formula; space group; system; functional; remark; result
orthorhombic Mo4 Nb1 W2; Fmmm; (100) surface plane, d_slab = 4.7 Å; HSE06; doubtful: it includes the strain energy of another functional's geometry; surface energy 3.67 J/m²
Sb2S3; -; neutral S vacancy (site 2 of 3) in a sheet, 30-atom cell, S-rich; SOGGA; doubtful: it includes the strain energy of another functional's geometry; formation energy 1.02 eV
rhombohedral Cr1 S8 Sb3; R-3m; -; rev-vdW-DF2; -; "density of states within about 0.4 eV of the Fermi level 0.298 states/eV per atom; spin polarisation near the Fermi level -10.37 %; largest spin moment on one atom 2.053 μB"
MgAuAg3; C2/c; Al substituting for Mg, 1 in 6; HSE06; doubtful: it includes the strain energy of another functional's geometry; substitution energy 0.53 eV
tetragonal Ca4 Pb1 Te5; I4/mmm; -; HSE06; -; "lattice constant a 4.534 Å; lattice constant c 32.09 Å; density 5.062 g/cm³; mean distance to the nearest neighbour 3.192 Å; shortest distance between two atoms 3.180 Å"
monoclinic Ag1 In1 Se1 Te1; Pc; -; PET-OMat-S (machine-learned potential); -; volume 31.9 Å³ per atom
trigonal Hf2 O9 Pb3 Sn1; P3m1; -; HSE06; -; "calculated widest gap near the Fermi level 4.207 eV; calculated gap between filled and empty levels 4.207 eV"
orthorhombic Ta2 W1; Cmcm; (110) surface plane, d_slab = 9.4 Å; mBEEF; -; density of states within about 0.2 eV of the Fermi level 0.969 states/eV per atom
monoclinic NiC₄N₂H₈O₄; C2/m; two-dimensional crystal, 1-layer; r²SCAN+rVV10; -; ionization energy 5.36 eV
Ga6AlAsSb6; Imm2; neutral Al interstitial, 28-atom cell, from the pure elements; GGA-PBEsol; -; formation energy 2.01 eV
monoclinic In1 Pd2; C2/m; (110) surface plane, d_slab = 11.1 Å; BLYP; -; density of states within about 0.2 eV of the Fermi level 0.379 states/eV per atom
trigonal Al1 Ga6 In1 N8; P3m1; Vac_N⁰ (site 3 of 8), 48-atom supercell, referenced to the pure elements; GGA-PBEsol; -; formation energy 3.64 eV
tetragonal Rh9 Sc2 Ta1; P4/mmm; Vac_Rh⁰ (site 1 of 4), 48-atom supercell, referenced to the pure elements; MACE-MPA-0 (machine-learned potential); -; formation energy 2.09 eV
tetragonal Mg5 Pt3; I4/mcm; (101) surface plane, d_slab = 7.0 Å; PET-OMat-S (machine-learned potential); -; surface energy 1.04 J/m²
tetragonal Ge1 Ir4 La2 Sn3; P-4m2; Sn_Ir⁰ (site 1 of 3), 30-atom supercell, referenced to the pure elements; vdW-DF-cx; doubtful: it includes the strain energy of another functional's geometry; formation energy 0.93 eV
monoclinic Mo1 S1 Se3 W1; P2₁/m; two-dimensional crystal, 2L; HISS; -; calculated band gap 1.96 eV
orthorhombic Ga3 Ge1 La3; Imm2; Vac_Ge⁰, 35-atom supercell, referenced to the pure elements; PET-OMAD-S (machine-learned potential); -; formation energy 2.02 eV
Sr2AgAl; P21/m; -; r²SCAN; -; "lattice constant a 6.157 Å; lattice constant b 4.749 Å; lattice constant c 9.278 Å; density 3.909 g/cm³; mean distance to the nearest neighbour 2.957 Å; β of the conventional cell 103.8 °"
inverse Heusler Fe₂CoGe; -; Al_Ge, 1/8 substitution; r²SCAN; -; "lattice constant a 5.693 Å; mean distance from the doped site to its 8 nearest neighbours 2.477 Å; change in volume per atom 0.200 %"
Ti3Br2Cl4; P1; -; PET-OMat-S+D3(BJ) (machine-learned potential); -; volume 20.2 Å³ per atom
Ba8Ca; I4/mmm; -; r²SCAN+rVV10; -; density of states within about 0.2 eV of the Fermi level 1.458 states/eV per atom
Ti2NbCo; Cmmm; -; r²SCAN; -; elastic Debye temperature 359.9 K
K2Ag2GeS4; Fddd; (001) surface, 5.2 Å film; HSE06; -; calculated smallest direct gap 3.597 eV
orthorhombic Ge4 Hf1 Sc1; Amm2; (010) surface plane, d_slab = 5.7 Å; GGA-PBEsol; doubtful: the cells may differ in a second way, such as a distortion that only some of them made, so their differences needn't come from the stated change; density of states within about 0.2 eV of the Fermi level 0.727 states/eV per atom